DFT results

Formula, Symmetry, System, Functional, Remark, Result
La5Si2Sb, Fmmm, "neutral Sb-on-Si antisite (site 2 of 2), 32-atom cell, from the pure elements", r2SCAN, "doubtful: the cells may differ in a second way, such as a distortion that only some of them made, so their differences needn't come from the stated change", energy of formation -0.94 eV
V4CuAgGa2, #6, -, LDA, doubtful: it includes the strain energy of another functional's geometry, ΔE_mix vs. P21/m V2CuGa and P21/m V2AgGa 12.09 meV per atom
InAlAsSb, #160, "(11-20) slab, 6.5 Å film", HISS, -, calculated energy band gap 0.94 eV
Au2Ga2Sn, P63/mmc, "Si substituting for Ga, 1 in 12", r2SCAN+SOC, -, density of states N(E) averaged over approximately EF ± 0.4 eV 0.301 states/eV per atom
CaCo2Sn2, #139, -, PBEsol+DMFT, -, largest long-lived d-shell local moment in the paramagnetic state 0.242 Bohr magnetons; largest equal-time local magnetic moment of any d shell 1.422 Bohr magnetons; mass enhancement m*/m 1.463
Sr2CdBiSb, #36, -, GLLB-SC, -, calculated energy band gap 0.69 eV
NiCuAl2, P4/mmm, "(110) surface, 8.2 Å film", PBEsol, -, γ_surf 1.48 J m⁻²
Al5AsSb4, #44, "(100) slab, 4.3 Å film", HSE06, -, E_vac − E_CBM 3.56 eV
Ta3TiRh4Cu16, #215, -, PET-OMat-S (machine-learned potential), -, K0 178 GPa
Ta2W4Mo, #8, "(010) slab, 11.2 Å film", MGGAC, -, E_vac − EF 4.87 eV
BaSr2ZnF8, P2/m, "neutral F vacancy (4-fold site), 36-atom cell, from the pure elements", r2SCAN+rVV10, doubtful: it includes the strain energy of another functional's geometry, energy of formation 5.82 eV
NbV2S6, #8, -, HSE06+D3(BJ), -, mean atomic volume 17.0 Å³ per atom
BaRhIn2, -, "(001) film, about 8 Å thick, with Ga for the outermost In", SCAN+rVV10, -, density of states N(E) averaged over approximately EF ± 0.2 eV 0.292 states/eV per atom
KTaO3, #15, "neutral vacant Ta site (4-fold site), 40-atom cell", PBEsol, -, total spin magnetic moment of the cell 1 Bohr magnetons; largest atomic spin magnetic moment 0.620 Bohr magnetons
Rh4SiP, #166, "C incorporated on the P sublattice, 1 in 4", r2SCAN+D3(BJ)-ATM, -, substitution energy 4.38 eV
ScNb2Si2, #127, -, HSE06, doubtful: it includes the strain energy of another functional's geometry, formation energy -0.83 eV atom⁻¹